Computed values

## Al surface vacancy on Al-terminated D0_22-Al3Hf(112), lowest-energy surface reconstruction found within the (1×1) cell
RPBE + transition-state theory with r²SCAN vibrations results
remark: the same calculation in r2SCAN missed its lab check on pure metals' adatoms; its lowest form is Hf vacancy plus Hf on Al's site
log10[Dd (cm²/s)] along [11-1] at T = 300 °C: -16.0
log10 of the mass-transfer surface diffusivity δs·Ds in cm^3/s along [11-1] at 100 °C, stoichiometric composition: -43.1
log10 of the mass-transfer surface diffusivity δs·Ds in cm^3/s along [11-1] at 300 °C, stoichiometric composition: -30.8
log10 of the mass-transfer surface diffusivity δs·Ds in cm^3/s along [11-1] at 400 °C, stoichiometric composition: -27.4

## AuAl (P21/m, monoclinic), Au self-interstitial, angle between the a and c axes of 92°
r²SCAN + transition-state theory with r²SCAN vibrations results
remark: this method missed its lab check on diffusion in compounds
log D_defect (D in cm²/s, base 10) at 300 °C across (001): -10.3

## Nb vacancy on Al-terminated D022 Al3Nb(110), bulk-truncated surface, most stable termination
r²SCAN + transition-state theory with r²SCAN vibrations results
remark: this method missed its lab check on pure metals' adatoms; a lower path may exist; may include the magnetism of the slab's underside; uses lower magnetic states in which it wasn't relaxed; an unusually large prefactor, for which the harmonic approximation is untested
log10[Dd (cm²/s)] along [-110] at T = 300 °C: -39.1
log10 of the mass-transfer surface diffusivity δs·Ds in cm^3/s along [-110] at 100 °C, stoichiometric composition: -97.5
log10 of the mass-transfer surface diffusivity δs·Ds in cm^3/s along [-110] at 300 °C, stoichiometric composition: -65.2
log10 of the mass-transfer surface diffusivity δs·Ds in cm^3/s along [-110] at 400 °C, stoichiometric composition: -56.3

## the Ta vacancy on Si/Ta-terminated CuAl2-type Ta2Si(110), ideal cut, lowest-energy termination
r²SCAN + transition-state theory with r²SCAN vibrations results
remark: this method missed its lab check on pure metals' adatoms; this ideal face wouldn't be stable in equilibrium
log10[Dd (cm²/s)] along [001] at T = 300 °C: -28.9

## Al adatom on Al/Au-terminated fluorite AuAl2(110), bulk-terminated surface
RPBE + transition-state theory with r²SCAN vibrations results
remark: the same calculation in r2SCAN missed its lab check on pure metals' adatoms; this ideal face wouldn't be stable in equilibrium
log10 of the surface-defect hopping diffusivity in cm²/s at 300 °C, transverse to [-110]: -10.9

## CuAl2 (I4/mcm), Cu on Al's site paired with one Al vacancy
RPBE + transition-state theory with r²SCAN vibrations results
remark: the same calculation in r2SCAN missed its lab check on diffusion in compounds; a lower path may exist
log10 of the defect diffusion coefficient along the c axis in cm²/s at 300 °C: -7.2

## Al-site vacancy at the Al-terminated surface of the CsCl-type OsAl(111) slab, bulk-truncated surface, most stable termination
RPBE + transition-state theory with r²SCAN vibrations results
remark: the same calculation in r2SCAN missed its lab check on pure metals' adatoms; its lowest form is Os vacancy plus Os on Al's site; this ideal face wouldn't be stable in equilibrium; uses lower magnetic states in which it wasn't relaxed
log10 of the defect diffusivity in cm²/s at 300 °C: -17.8

## Al3V (I4/mmm, tetragonal), Al vacancy, TiAl3 prototype, Pearson symbol tI8
RPBE + transition-state theory with r²SCAN vibrations results
remark: the same calculation in r2SCAN missed its lab check on diffusion in compounds
log10 D_defect (cm²/s) at 300 °C, in-plane (⊥ c): -7.8

## the Al adatom on Al/Zr-terminated L12 Al3Zr(111), ideal cut
PBEsol + transition-state theory with r²SCAN vibrations results
remark: the same calculation in r2SCAN missed its lab check on pure metals' adatoms
log10 of the defect diffusivity in cm²/s at 300 °C: -4.5
log10 surface mass diffusivity δD [cm³/s], stoichiometric crystal, 100 °C: -27.2
log10 surface mass diffusivity δD [cm³/s], stoichiometric crystal, 300 °C: -21.0
log10 surface mass diffusivity δD [cm³/s], stoichiometric crystal, 400 °C: -19.3

## Si-site vacancy at the Si-terminated surface of the MnP-type NiSi(011) slab, bulk-truncated surface, most stable termination
RPBE + transition-state theory with r²SCAN vibrations results
remark: the same calculation in r2SCAN missed its lab check on pure metals' adatoms; a lower path may exist
log10 of the surface-defect hopping diffusivity in cm²/s at 300 °C, transverse to [100]: -12.0
decimal logarithm of the thickness-weighted surface mass diffusivity δD in cm³/s at 100 °C, across [100], in the stoichiometric crystal: -33.7
decimal logarithm of the thickness-weighted surface mass diffusivity δD in cm³/s at 300 °C, across [100], in the stoichiometric crystal: -25.4
decimal logarithm of the thickness-weighted surface mass diffusivity δD in cm³/s at 400 °C, across [100], in the stoichiometric crystal: -23.0

## Hf2Si (I4/mcm, tetragonal), substitutional Hf on the Si sublattice paired with a single Si vacancy
RPBE + transition-state theory with r²SCAN vibrations results
remark: the same calculation in r2SCAN missed its lab check on diffusion in compounds; a lower path may exist
log10 D_defect (cm²/s) at 300 °C, in-plane (⊥ c): -47.2

## Al adatom on the CsCl-type NiAl(110) surface with mixed Al/Ni termination, bulk-terminated surface
r²SCAN + transition-state theory with r²SCAN vibrations results
remark: this method missed its lab check on pure metals' adatoms
log10[Dd (cm²/s)] along [001] at T = 300 °C: -5.3
log10 of the mass-transfer surface diffusivity δs·Ds in cm^3/s along [001] at 100 °C, stoichiometric composition: -31.2
log10 of the mass-transfer surface diffusivity δs·Ds in cm^3/s along [001] at 300 °C, stoichiometric composition: -23.4
log10 of the mass-transfer surface diffusivity δs·Ds in cm^3/s along [001] at 400 °C, stoichiometric composition: -21.2

## the Nb adatom on Si-terminated C40 NbSi2(10-11), top atoms shifted to the lowest form found in the cut's own cell
RPBE + transition-state theory with r²SCAN vibrations results
remark: the same calculation in r2SCAN missed its lab check on pure metals' adatoms; its lowest form is Nb on Si's site plus Si adatom; a lower path may exist; this form of the face wouldn't be stable in equilibrium
log10[Dd (cm²/s)] along [010] at T = 300 °C: -14.6
log10 of the mass-transfer surface diffusivity δs·Ds in cm^3/s along [010] at 100 °C, stoichiometric composition: -42.9
log10 of the mass-transfer surface diffusivity δs·Ds in cm^3/s along [010] at 300 °C, stoichiometric composition: -31.9
log10 of the mass-transfer surface diffusivity δs·Ds in cm^3/s along [010] at 400 °C, stoichiometric composition: -28.8

## ZrSi2 (Cmcm), interstitial Si
PBEsol + transition-state theory with r²SCAN vibrations results
remark: the same calculation in r2SCAN missed its lab check on diffusion in compounds
log10 of the defect diffusion coefficient along the a axis in cm²/s at 300 °C: -9.8

## Si-site vacancy at the Si-terminated surface of the CsCl-type RuSi(210) slab, bulk-truncated surface, most stable termination
r²SCAN + transition-state theory with r²SCAN vibrations results
remark: this method missed its lab check on pure metals' adatoms; this ideal face wouldn't be stable in equilibrium
log10 of the surface-defect hopping diffusivity in cm²/s at 300 °C, transverse to [001]: -20.1
decimal logarithm of the thickness-weighted surface mass diffusivity δD in cm³/s at 100 °C, across [001], in the stoichiometric crystal: -42.9
decimal logarithm of the thickness-weighted surface mass diffusivity δD in cm³/s at 300 °C, across [001], in the stoichiometric crystal: -31.1
decimal logarithm of the thickness-weighted surface mass diffusivity δD in cm³/s at 400 °C, across [001], in the stoichiometric crystal: -27.8

## Al3Ni (Pnma, orthorhombic), Al self-interstitial
PBEsol + transition-state theory with r²SCAN vibrations results
remark: the same calculation in r2SCAN missed its lab check on diffusion in compounds; its lowest form is Al on Ni's site plus Ni interstitial
log10 of the defect diffusion coefficient along the c axis in cm²/s at 300 °C: -7.1

## PdSi (Pnma, orthorhombic), Pd vacancy
r²SCAN + transition-state theory with r²SCAN vibrations results
remark: this method missed its lab check on diffusion in compounds; a lower path may exist
log10 of the defect diffusion coefficient along the a axis in cm²/s at 300 °C: -20.7

## Al monovacancy on the La termination of C15-type Al2La(331), bulk-truncated surface, most stable termination
PBEsol + transition-state theory with r²SCAN vibrations results
remark: the same calculation in r2SCAN missed its lab check on pure metals' adatoms; this ideal face wouldn't be stable in equilibrium
log10[Dd (cm²/s)] along [-110] at T = 300 °C: -12.0
log10 of the mass-transfer surface diffusivity δs·Ds in cm^3/s along [-110] at 100 °C, stoichiometric composition: -32.1
log10 of the mass-transfer surface diffusivity δs·Ds in cm^3/s along [-110] at 300 °C, stoichiometric composition: -24.0
log10 of the mass-transfer surface diffusivity δs·Ds in cm^3/s along [-110] at 400 °C, stoichiometric composition: -21.8

## the Al adatom on Al-terminated C2/m CuAl(110), ideal cut, lowest-energy termination, cell with β = 125°
PBEsol + transition-state theory with r²SCAN vibrations results
remark: the same calculation in r2SCAN missed its lab check on pure metals' adatoms; this ideal face wouldn't be stable in equilibrium; the path runs obliquely to this direction
log10[Dd (cm²/s)] along [1-10] at T = 300 °C: -6.7

## Ta vacancy on Al/Ta-terminated D022 Al3Ta(112), bulk-terminated surface
PBEsol + transition-state theory with r²SCAN vibrations results
remark: the same calculation in r2SCAN missed its lab check on pure metals' adatoms
log10[Dd (cm²/s)] along [11-1] at T = 300 °C: -50.4

## Re2Al (I4/mmm, tetragonal), Re self-interstitial
r²SCAN + transition-state theory with r²SCAN vibrations results
remark: this method missed its lab check on diffusion in compounds; a lower path may exist
log10 of the defect diffusion coefficient along the c axis in cm²/s at 300 °C: -9.0

## the Cu vacancy on Al-terminated D513 Cu2Al3(0001), ideal cut
r²SCAN + transition-state theory with r²SCAN vibrations results
remark: this method missed its lab check on pure metals' adatoms; its lowest form is Al vacancy plus Al on Cu's site; a lower path may exist; another, rearranged cut of this plane is lower; this ideal face wouldn't be stable in equilibrium
log10 of the defect diffusivity in cm²/s at 300 °C: -15.1
log10 surface mass diffusivity δD [cm³/s], stoichiometric crystal, 100 °C: -44.5
log10 surface mass diffusivity δD [cm³/s], stoichiometric crystal, 300 °C: -31.4
log10 surface mass diffusivity δD [cm³/s], stoichiometric crystal, 400 °C: -27.8

## Cu (Fm-3m, cubic), single vacancy
PBEsol + transition-state theory with r²SCAN vibrations results
remark: the same calculation in r2SCAN missed its lab check on diffusion in compounds, but not in pure metals
log10 of the defect diffusion coefficient in cm²/s at 300 °C: -8.9

## TaSi2 (P6222, hexagonal), Ta vacancy
RPBE + transition-state theory with r²SCAN vibrations results
remark: the same calculation in r2SCAN missed its lab check on diffusion in compounds; a lower path may exist
log10 of the defect diffusion coefficient along the c axis in cm²/s at 300 °C: -42.5